Simulation summary

crystal	case	theory	atomic spin population (Voronoi partitioning) [electrons]	p contribution to the site's PAW-sphere spin magnetisation [electrons]	integrated d spin density inside the atomic PAW sphere [electrons]
c-silicon	substitutional palladium dopant, charge +1, spin 1/2, about C3v symmetry, nucleus: Pd with 4 Si at 2.38 to 2.40 Å, part of the defect, 2.4 Å from the atom with the most spin	DFT-HSE06	0.182	0.038	0.038